Formula & Symmetry & Case & Functional & Remark & Result \\
\hline
zeta phase Zn₁₃Fe & - & (001) biaxial strain, ε = +2.4% & PBEsol & doubtful & strain energy 8.750 meV atom⁻¹ \\
Sn₂CoLa₆ & P6̄2m & (0001) biaxial strain, ε = +1.5% & PET-OMat-S (machine-learned potential) & - & strain energy 0.771 meV atom⁻¹; average in-plane stress (σxx + σyy)/2 (tensile > 0) 0.253 GPa \\
TiYF₆ & Fm3̄m & (110) biaxial strain, ε = +1% & PET-OMat-S (machine-learned potential) & - & strain energy 1.441 meV atom⁻¹; average in-plane stress (σxx + σyy)/2 (tensile > 0) 1.259 GPa \\
HgZn5S5Se & P3m1 & -0.8% uniaxial strain along [0001] & Stillinger-Weber (force field) & - & strain energy 0.386 meV atom⁻¹; longitudinal stress in uniaxial tension (+) or compression (−) -0.737 GPa \\
monoclinic barium bismuth oxide & C2/m & under uniaxial strain of +1.5% in the [001] direction & PBEsol & - & strain energy 1.719 meV atom⁻¹; longitudinal stress in uniaxial tension (+) or compression (−) 2.272 GPa \\
Al₃B₄P₅As₂ & Imm2 & (010) biaxial strain, ε = -1.5% & PET-OMAD-S+D3(BJ) (machine-learned potential) & - & strain energy 5.745 meV atom⁻¹; average in-plane stress (σxx + σyy)/2 (tensile > 0) -4.058 GPa \\
InTi₂Hf₂ & Pmmm & under biaxial strain of +2% in the (001) plane, other dimensions fixed & PET-OMAD-S (machine-learned potential) & - & strain energy 10.24 meV atom⁻¹; average in-plane stress (σxx + σyy)/2 (tensile > 0) 4.047 GPa \\
Ni₅Ba₆O₁₅ & R32 & (101̄0) biaxial strain, ε = -1% & PET-OMat-S (machine-learned potential) & - & strain energy 1.822 meV atom⁻¹; average in-plane stress (σxx + σyy)/2 (tensile > 0) -2.030 GPa \\
magnesium boronitride (Mg₃BN₃) & P4/mmm & under uniaxial strain of +0.5% in the [001] direction & vdW-DF2 & - & strain energy 0.205 meV atom⁻¹; longitudinal stress in uniaxial tension (+) or compression (−) 1.130 GPa \\
Cu₂SrO₄ & I4₁/a & +1.2% shear deformation between [110] and [001] & PBEsol & - & strain energy 0.250 meV atom⁻¹; shearing stress (τ) 0.560 GPa \\
In₇Te & Fm3̄m & uniaxial [111] strain of +1.6%, laterally clamped & HSE06 & - & strain energy 0.750 meV atom⁻¹; longitudinal stress in uniaxial tension (+) or compression (−) 0.624 GPa \\
Zn₂MgO₃ & P3m1 & uniaxial [112̄0] strain of +2.4%, laterally clamped & SevenNet-l3i5+D3(BJ) (machine-learned potential) & - & strain energy 4.073 meV atom⁻¹; longitudinal stress in uniaxial tension (+) or compression (−) 4.454 GPa \\
Pd₂BaAsSb & I4/mmm & +4.5% shear deformation between [001] and [110] & PET-OMAD-S (machine-learned potential) & - & strain energy 5.511 meV atom⁻¹; shearing stress (τ) 1.764 GPa \\
FeCu2 & Fmmm & +1.5% biaxial strain in the (001) plane, other dimensions held & PBEsol & not the ground state; doubtful & strain energy 4.813 meV atom⁻¹ \\
Ba2Lu2O5 & Ima2 & +1.5% biaxial strain in the (100) plane & MACE-MPA-0 (machine-learned potential) & - & strain energy 3.365 meV atom⁻¹; average in-plane stress (σxx + σyy)/2 (tensile > 0) 1.951 GPa \\
Sr2AlNbO6 & Fm-3m & +2.4% uniaxial strain along [111] & r2SCAN & - & strain energy 6.406 meV atom⁻¹; longitudinal stress in uniaxial tension (+) or compression (−) 7.184 GPa \\